| compound | space group | theory | result |
|---|---|---|---|
| CSiGe2 | Pmn21, orthorhombic | r2SCAN meta-GGA | average Ge nearest-neighbor distance 2.053 angstrom |
| Sn2Si3Ge2C | Pm, monoclinic | r2SCAN meta-GGA | average Ge nearest-neighbor distance 2.360 angstrom; average Si nearest-neighbor distance 2.088 angstrom |